Simulation summary

cubic perovskite SrSiO3
functional: HSE06 hybrid DFT
computed minimum vertical gap between the valence and conduction bands: 5.41 eV
computed band gap with SOC: 4.72 eV